Calculated properties

According to transition-state theory on rev-vdW-DF2//r2SCAN+rVV10, the etch step (*O)SiF3 + H(g) → *O• + SiHF3(g) (H• breaking the last Si-O back bond, from the Si side; once the site has reacted with 2 HF) on amorphous SiO₂ with 4.1 F/nm² (initial Si site coordination: 3 F at 1.56/1.57/1.57 Å + 1 O at 1.60 Å, A_cell = 1.45 nm²) (remark: r2SCAN+rVV10 missed its lab check on barriers; one patch of a glass that a learned potential made; one site of one small amorphous model; other bonds change too; semilocal DFT tends to lower or remove radicals' barriers; the products lie above the transition state; the surface is metastable, as it has a lower form) has a lg(r/s⁻¹) per free surface site at 25 °C, starting from the gas at a pressure of 1 Torr of -24.4, a lg(r/s⁻¹) per free surface site at 250 °C, starting from the gas at a pressure of 1 Torr of -11.7 and a lg(r/s⁻¹) per free surface site at 600 °C, starting from the gas at a pressure of 1 Torr of -5.0.